| compound | space group | theory | maximum local spin magnetic moment μ_spin within a sphere [μ_B] |
|---|---|---|---|
| tetragonal PdCo₂Sc₅ | I4/mcm, #140 | DFT-r2SCAN | 0.68 |